DFT results

| crystal | space group | system | functional | result |
|---|---|---|---|---|
| Zn₄MgS₄Se | R3m, no. 160 | - | PET-OMat-S (machine-learned potential) | average volume per atom 21.4 Å3/atom |
| cubic LaAlO3 | Pm-3m | on the lattice of YAlO3 | PBEsol | ⟨dNN⟩ 1.991 angstrom; mean bond length between the La site and its 12 nearest neighbours 2.600 angstrom |
| Zn₂TiGe | P4/mmm, no. 123 | - | SevenNet-0 (machine-learned potential) | elastic constant C44 3.41 GPa; polycrystalline Poisson's ratio ν (Hill average) 0.443 |
| YAuS2O8 | Amm2 | at 10 GPa | LDA | average volume per atom 11.1 Å3/atom |